Calculated properties

Crystal  Symmetry  Functional  Net moment [μB per atom]
rhombohedral BaTiO3  R3m  r²SCAN  0.00